1. wurtzite GaN in P63mc, -1.6% biaxial strain in the (11-20) plane: PBEsol (remark: doubtful) average in-plane stress (σ_xx + σ_yy)/2 (tensile > 0) -6.511 GPa
2. delafossite AlCuO2 in R-3m, biaxially strained by +0.5% in the (0001) plane: PBEsol (remark: doubtful) average in-plane stress (σ_xx + σ_yy)/2 (tensile > 0) 1.984 GPa
3. zinc-blende SZn, under biaxial strain of +2.4% in the (001) plane, other dimensions fixed: PBEsol (remark: doubtful) average in-plane stress (σ_xx + σ_yy)/2 (tensile > 0) 3.545 GPa
4. GaBPSb in P3m1, +4.5% biaxial strain in the (0001) plane, other dimensions held: PBEsol (remark: doubtful) average in-plane stress (σ_xx + σ_yy)/2 (tensile > 0) 8.616 GPa
5. CaCuO2 in P4/mmm, under biaxial strain of +2% in the (100) plane, other dimensions fixed: PBE+D3(BJ) (remark: doubtful) average in-plane stress (σ_xx + σ_yy)/2 (tensile > 0) 5.013 GPa
6. graphite (C) in P6_3/mmc, biaxially strained by -1% in the (0001) plane: rev-vdW-DF2 average in-plane stress (σ_xx + σ_yy)/2 (tensile > 0) -13.17 GPa
7. D022 Ga3Ta, biaxially strained by -1.2% in the (001) plane: r2SCAN average in-plane stress (σ_xx + σ_yy)/2 (tensile > 0) -4.421 GPa
8. CsCl-type AgMg, biaxially strained by +4.5% in the (001) plane: PBEsol (remark: doubtful: the k-mesh, or the interpolation on it, may be too coarse) average in-plane stress (σ_xx + σ_yy)/2 (tensile > 0) 3.618 GPa
9. delafossite CoO2Pt, under biaxial strain of +4.5% in the (0001) plane, other dimensions fixed: r2SCAN average in-plane stress (σ_xx + σ_yy)/2 (tensile > 0) 19.61 GPa